Calculated properties

compound & space group & theory & width of the hyperbolic region [eV] & average interband ε₂ between 800 and 2500 nm \\
\hline
ZrVB₄ & P6/mmm, no. 191 & r2SCAN & 0.00 & 30 \\
YRh₄Zn₈ & I4/mmm, no. 139 & r2SCAN & 0.00 & 36 \\